At the PBEsol level, neutral Vac(Mn) in monoclinic Mn6N (space group C2/m) (28-atom cell, Mn-rich) (remark: doubtful: the cells may be in different spin or electronic states, so their differences needn't come from the stated change) shows a formation enthalpy of 2.4 eV.
According to SevenNet-l3i5 (machine-learned potential), the (10-10) facet of hexagonal Ca2CuAl3 (space group P6_3/mmc) (9.7 Å film) has a surface energy per unit area of 0.6 J/m^2.
At the optB88-vdW level, Ir6Zn3Al2Ga (space group Cmmm) (remark: doubtful: it includes the strain energy of another functional's geometry) shows an enthalpy of formation of -0.4 eV/atom.
At the optB88-vdW level, hexagonal TaMo3C2N2 (space group P-6m2) shows a near-Fermi-level density of states (DOS, window half-width ≈ 0.2 eV) of 0.253 states/eV per atom.
According to HSE06, neutral As(i) in monoclinic ferric arsenate (space group C2) (24-atom cell) has a computed largest eigenvalue gap in the neighborhood of the Fermi level of 1.590 eV, a computed energy separation between the highest filled and lowest empty states of 0.953 eV, a total spin moment per cell of 1 μB and a largest atomic spin magnetic moment of 3.937 μB.
According to r2SCAN+rVV10, N(O) in LiNbO3-type nickel titanium oxide (1 in 24) (remark: not the ground state) has a total spin moment per cell of 15 μB and a largest atomic spin magnetic moment of 1.650 μB.
According to rVV10, Bi(Sn) (next to 1 S and 5 Se) in monoclinic VSnS2Se2 (space group Pm) (25% Bi) has a near-Fermi-level density of states (DOS, window half-width ≈ 0.4 eV) of 0.516 states/eV per atom, a spin polarisation in the vicinity of the Fermi level of 31.45 %, a total spin moment per cell of 2.071 μB and a largest atomic spin magnetic moment of 0.622 μB.
At the HSE06 level, In(Cd) in tetragonal Cu2CdO4 (space group I4_1/a) (1 in 4) (remark: doubtful: it includes the strain energy of another functional's geometry) shows a ΔE_sub of -1.4 eV.
According to HSEsol, delta-MoN (space group P63mc) has a near-Fermi-level density of states (DOS, window half-width ≈ 0.4 eV) of 0.262 states/eV per atom.
At the r2SCAN+SOC level, La substituting for Sr in SrMgAuAg (space group R3m) (1 in 13) (remark: doubtful: it includes the strain energy of another functional's geometry) shows a ΔE_sub of -0.1 eV.
According to optPBE-vdW, a freestanding sheet of orthorhombic silicon monotelluride (space group Cmc2_1) (2 layers) has an electron affinity χ of 4.3 eV.
At the vdW-DF-C09 level, the (001) facet of monoclinic ZrTiN (space group C2/m) (14.8 Å film) shows a computed electronic band gap of 0.0 eV.
According to PBEsol, the (010) facet of monoclinic Sr2FeTaO6 (space group P2_1/c) (11.2 Å film) (remark: not the ground state) has an electron affinity χ of 4.6 eV.
At the PBEsol level, Ta2Co6B (space group Fm-3m) shows an average volume per atom of 11 A^3/atom.
According to Stillinger-Weber (force field), the (010) surface of Cd3S2Se (space group Fdd2) (6.3 Å film) has a surface energy per unit area of 0.9 J/m^2.
According to r2SCAN, a neutral Ag vacancy in Y3Au2Ag (space group P4/mmm) (24-atom cell, from the pure elements) has a formation enthalpy of 1.4 eV.
According to HSE06, As(B) in cubic boron nitride (space group F-43m) (1 in 27) has a computed largest eigenvalue gap in the neighborhood of the Fermi level of 4.025 eV. In the lab, undoped BN (cubic, F-43m) shows a band gap of 6.2 eV (indirect).
According to r2SCAN, the (101) facet of tetragonal Ti2Co2Pd (space group P4/mbm) (5.3 Å film) has a mean nearest-neighbour distance of 2.373 Å, a film thickness (nucleus to nucleus) of 4.662 Å and a min. internuclear distance of 2.236 Å.
At the LDA level, Au(In) (site 2 of 2) in γ-indium monoselenide (space group R3m) (1 in 14) shows a computed energy separation between the highest filled and lowest empty states of 0.063 eV.
At the HISS level, a freestanding sheet of CdI2-type silicon disulfide (1 layer) shows a computed direct gap E_g,dir of 3.431 eV and a m_h* (harmonic average over directions) of 0.309 m₀.
According to PBEsol, Fr2NaAsBr6 (space group Fm-3m) has an elastic stiffness constant C44 of 7.95 GPa, a Poisson's ratio (Voigt–Reuss–Hill average) of 0.271, a polycrystalline longitudinal elastic wave velocity v_l of 2.504 km s⁻¹, a polycrystalline transverse sound velocity of 1.403 km s⁻¹ and a θ_D^el of 143.8 K.
According to mBEEF, Fe(Co) in tetragonal CoPtO4 (space group I4_1md) (1 in 4) has a near-Fermi-level density of states (DOS, window half-width ≈ 0.4 eV) of 0.457 states/eV per atom, a spin polarisation in the vicinity of the Fermi level of -20.01 %, a total spin moment per cell of 8.371 μB and a largest atomic spin magnetic moment of 3.785 μB.
According to r2SCAN, the (100) surface of SrIr2SnSb (space group P4/nmm) (8.8 Å film) has a near-Fermi-level density of states (DOS, window half-width ≈ 0.2 eV) of 0.502 states/eV per atom.
At the r2SCAN level, the (101) facet of tetragonal V3Rh2 (space group I4/mmm) (8.6 Å film) shows a surface energy per unit area of 2.9 J/m^2.